Simulation summary

formula; case; functional; remark; result
Ge–O bond cleavage in GeH(GeH3)2–OH (germanium cluster model) by H3PO4 in aqueous solution; 3 additional explicit water molecules, 1 M etchant, direct pathway without an adduct, not the lowest path found; PBE0-D3(BJ)/SMD//B3LYP-D4; "this method missed its lab check; rough, as a constrained structure stands in for a saddle"; ΔG‡ at 25 °C (maximum rise in G from the reactants or any prior minimum) 56.9 kJ/mol
the aqueous cleavage of the Ge-Si bond of Ge(OH)3-SiH3 (a cluster model of SiGe) by OH⁻; 3 further explicit waters, etchant at 1 mol/L, associative path; r²SCAN-D4/SMD//B3LYP-D4; "this method missed its lab check; ωB97M-V's barriers for Ge and SiGe are far above those from measured etch rates"; "ΔG‡ at 25 °C (maximum rise in G from the reactants or any prior minimum) 78.2 kJ/mol; log10 of the pseudo-first-order Eyring rate constant per bond in s⁻¹ at 25 °C and 1 mol/L etchant -0.9"